DFT results

## α-cesium chromium triiodide
GGA-PBE results
computed E_g: 0.0 eV

## Nb2Co4InGa [R-3m]
r²SCAN results
ΔE_f: -0.2 eV atom⁻¹

## triclinic VBrCl2 [P-1, No. 2]
r2SCAN+U results
computed E_g: 1.5 eV

## AgCdF5 [C2/c]
r²SCAN results
ρ_calc: 4.87 g cm⁻³
cohesive energy: 2.87 eV atom⁻¹

## KPdF3 [I4/mcm]
HSE results
ΔE_f: -2.0 eV atom⁻¹

## triclinic Li2MnO2 [P1, No. 1]
r2SCAN+rVV10 results
magnetic moment: 0.0 μB/atom

## orthorhombic CoTeO4 [Pnc2, No. 30]
r2SCAN+rVV10 results
ρ_calc: 6.36 g cm⁻³
formation energy ΔE_cp relative to the most competing phases: 57 meV per atom
cohesive energy: 4.32 eV atom⁻¹

## Na6P4O10·4H2O [P-1]
r²SCAN results
magnetic moment: 0.0 μB/atom

## tetragonal Cs2SbBrCl4 [I4mm, No. 107]
DD-RSH-CAM with spin-orbit coupling results
offset of the lowest direct gap above the band gap calculated with DD-RSH-CAM: 0.33 eV

## orthorhombic UIrGe2 [Immm, No. 71]
r²SCAN results
largest atom-resolved magnetic moment: 2.44 Bohr magnetons
magnetization: 0.00 T
spin polarization ratio at the Fermi energy (absolute value): 0.0 %
magnetic energy difference ΔE = E_other − E_FM (lowest-energy other order): -42 meV per magnetic atom

## orthorhombic NiCr(CN2)2 [Pnnm, No. 58]
r2SCAN+rVV10 results
magnetic moment: 0.2 μB/atom

## ZrS2I2 [C2/m]
HSE results
computed minimum vertical gap between the valence and conduction bands: 2.16 eV

## UB2O6 [C2/c]
r2SCAN+rVV10 results
K_0: 54 GPa

## tetragonal Na4SiSe4 [P-421c, No. 114]
r2SCAN+rVV10 results
ρ_calc: 3.25 g cm⁻³
formation energy ΔE_cp relative to the most competing phases: 16 meV per atom
cohesive energy: 3.36 eV atom⁻¹

## tetragonal Ac2AgO4 [I4/mmm, No. 139]
r²SCAN results
ΔE_f: -2.5 eV atom⁻¹

## NaMnBi [P4/nmm]
r²SCAN results
magnetic moment: 0.0 μB/atom